DFT results

crystal & system & theory & remark & molecular adsorption energy (negative if bound) [eV] \\
\hline
methylated a-SiO₂ (SiOCH model, 2.8 Si-CH₃/nm², 1.4 OH/nm²) after the reaction O-H* + MoCl₅ → O-MoCl₄* + HCl & H2 adsorbed, 1.45 nm² supercell & optB88-vdW//r2SCAN+rVV10 & not checked against measurements; one patch of a glass that a learned potential made; the reference surface relaxed to a lower form; the slab may have a lower form & -0.04 \\